[PBEsol+D3(BJ)] MgBe₂Te₃ (space group Cc, monoclinic), Au_Be (site 1 of 2), 1 of 12 replaced (remark: doubtful: it includes the strain energy of another functional's geometry): substitutional energy = 1.50 eV
[HSE06] InNiO3 (space group R3c), (11-20) surface, 7.8 Å film: VBM depth below vacuum = 7.27 eV
[r2SCAN] MnFe₃Ni₂ (space group P4mm, tetragonal), (110)-oriented surface, film thickness 6.0 Å: DOS within ~0.2 eV of E_F = 0.573 states/eV per atom, spin polarization P close to the Fermi level = -48.89 %, max. atomic spin moment m_s = 4.085 μ_B
[HSE06] YPt₂Si (space group Pnma, orthorhombic), (100)-oriented surface, film thickness 3.6 Å: calculated electronic band gap = 0.00 eV
[r²SCAN+rVV10] Ta₂Mo₁₃ (space group P1̄, triclinic), neutral V_Mo (site 4 of 7), in the molybdenum-rich limit, using a cell of 30 atoms (remark: doubtful: it includes the strain energy of another functional's geometry): E_form = 3.83 eV
[HSE06] Mg₃Zn₅S₅Se₃ (space group P3m1, trigonal): calculated largest spacing between adjacent energy levels near the Fermi level = 2.639 eV, calculated electronic gap between occupied and empty levels = 2.639 eV
[HSE06] KLi₂LuSb₂ (space group P3̄m1, trigonal), (112̄0)-oriented surface, film thickness 9.2 Å: calculated E_g^dir = 1.616 eV
[optB88-vdW] TiSnS₃Se (space group Imm2, orthorhombic): calculated electronic band gap = 0.00 eV